fluorite-type LuH$_2$ in Fm-3m, no. 225, (110) in-plane biaxial strain of +1.5%, no out-of-plane cell relaxation by r2SCAN -> density of states N(E) averaged over approximately E$_F$ ± 0.2 eV 0.185 states/eV per atom, average Fermi velocity 7.605 10⁵ m/s, ΔE vs. the undeformed cell 3.452 meV/atom, mean in-plane stress (negative in compression) 3.433 GPa
rhombohedral NiCoMoSi$_3$ in R3m, no. 160 by PBEsol -> lattice parameter along the a axis 3.778 Å, unit-cell parameter c 19.53 Å, mass density 6.146 g cm⁻³, average nearest-neighbor distance ⟨d$_{NN}$⟩ 2.331 Å, smallest first-neighbour distance of nickel 2.318 Å, maximum distance from Ni to its first-shell neighbors 2.524 Å
Fe9PtNi2 in P4/mmm by PBEsol -> E$_f$ 0.02 eV atom⁻¹
tetragonal NiCoIrSi$_6$ in I4mm, no. 107 by SevenNet-l3i5 (machine-learned potential) -> E$_f$ -0.48 eV atom⁻¹
Mg3Au in P63/mmc, +1.6% biaxial strain in the (0001) plane by PBE -> density of states N(E) averaged over approximately E$_F$ ± 0.2 eV 0.323 states/eV per atom, ΔE vs. the undeformed cell 4.588 meV/atom, mean in-plane stress (negative in compression) 2.165 GPa
orthorhombic Nb$_2$Pd$_3$Se$_8$ in Pbam, no. 55, under 3 GPa pressure by HSE06@PBE -> calculated band gap 0.81 eV
tetragonal Ni$_2$FeMn in P4/mmm, no. 123, -1% (001) biaxial strain by PBEsol -> density of states N(E) averaged over approximately E$_F$ ± 0.4 eV 0.986 states/eV per atom, maximum spin magnetic moment on a single atom 2.683 μB, ΔE vs. the undeformed cell 2.266 meV/atom, mean in-plane stress (negative in compression) -2.929 GPa
Zr5AgSb3 in P63/mcm, -0.8% uniaxial strain along [11-20] by PET-OMat-S (machine-learned potential) -> ΔE vs. the undeformed cell 0.690 meV/atom, tension-positive uniaxial stress -1.268 GPa